First-principles data

crystal	space group	functional	remark	formation energy from the elements [eV per atom]	measured
TiReFeIr	P4mm	LDA	-	-0.15	-
ScGa3O6	R3, #146	LDA	doubtful: it includes the strain energy of another functional's geometry	-2.53	-
cuprous aluminate	P4mm, #99	PBE	doubtful: it includes the strain energy of another functional's geometry	-1.31	-
Sc3B5N8	P3m1	PET-OMat-S (machine-learned potential)	doubtful: it includes the strain energy of another functional's geometry	-0.41	-
vanadium dioxide(B)	-	SCAN	doubtful: it includes the strain energy of another functional's geometry	-2.67	VO2 (P21/c): formation enthalpy = -713 kJ/mol (298 K)
β-quartz silica	-	MACE-MPA-0 (machine-learned potential)	-	-2.97	SiO2 (α-quartz, P3121): formation enthalpy = -910.4 kJ/mol (single crystal, 298 K)
B1 lead telluride	-	PBEsol	-	-0.37	formation enthalpy = -70.2 kJ/mol (NaCl type (B1), 298 K)
Eu2HgBi	Fm-3m, #225	PET-OMat-S (machine-learned potential)	-	-0.72	-